First-principles data

Task: estimate the r²SCAN result for Sr6CaSn3N2 in #65.
Answer: Fermi-level DOS projected onto Sr 4d orbitals (per eV per Sr atom) 0.060, Fermi-level DOS projected onto Ca 3d orbitals (per eV per Ca atom) 0.021, Fermi-level DOS projected onto Sn 5s orbitals (per eV per Sn atom) 0.027, Fermi-level DOS projected onto Sn 5p orbitals (per eV per Sn atom) 0.19 and Fermi-level DOS projected onto N 2p orbitals (per eV per N atom) 0.043

Task: estimate the r²SCAN result for In12Sn3Bi in #123.
Answer: Fermi-level DOS projected onto In 5s orbitals (per eV per In atom) 0.13, Fermi-level DOS projected onto In 5p orbitals (per eV per In atom) 0.28, Fermi-level DOS projected onto Sn 5s orbitals (per eV per Sn atom) 0.077, Fermi-level DOS projected onto Sn 5p orbitals (per eV per Sn atom) 0.44, Fermi-level DOS projected onto Bi 6s orbitals (per eV per Bi atom) 0.047 and Fermi-level DOS projected onto Bi 6p orbitals (per eV per Bi atom) 0.55

Task: estimate the r²SCAN result for Sr3PtZn2 in #62.
Answer: Fermi-level DOS projected onto Sr 4d orbitals (per eV per Sr atom) 0.73, Fermi-level DOS projected onto Pt 5d orbitals (per eV per Pt atom) 0.17 and Fermi-level DOS projected onto Zn 3d orbitals (per eV per Zn atom) 0.006

Q: What does r²SCAN give for MgHfSn2 in #166?
A: The Fermi-level DOS projected onto Hf 5d orbitals (per eV per Hf atom) is 0.69, the Fermi-level DOS projected onto Sn 5s orbitals (per eV per Sn atom) is 0.030 and the Fermi-level DOS projected onto Sn 5p orbitals (per eV per Sn atom) is 0.24.